{"compound": "Cu2O", "space_group": "Pn-3m", "method": "PBEsol", "remark": "doubtful", "bulk modulus B [GPa]": 130, "expt.": "bulk modulus 105 GPa"}
{"compound": "SrLi₄CTe", "space_group": "No. 160", "method": "PBE", "lowest optical phonon frequency at Γ (imaginary shown as negative) [1/cm]": 54.66}
{"compound": "NbTi₂Al₆", "space_group": "No. 21", "method": "MACE-MPA-0 (machine-learned potential)", "lowest optical phonon frequency at Γ (imaginary shown as negative) [1/cm]": -69.17}
{"compound": "MgCdTe2", "space_group": "R3m", "method": "PBE+D3(BJ)", "theoretical direct band gap [eV]": 1.203}